Calculated properties

According to TASK, tetragonal Na2LiPSe4 (I-4) has a calculated bandgap of 2.58 eV.
According to hybrid DFT (HSE06), trigonal SnGePb10 (P3m1) has a calculated bandgap of 0.00 eV.
According to hybrid DFT (HSE06), tetragonal PdAuSb4 (P4/mmm) has a calculated bandgap of 0.00 eV.
At the rSCAN level, trigonal SrCaAu2Ga2 (P-3m1) (uniaxial [0001] strain of -1%) shows a calculated bandgap of 0.00 eV.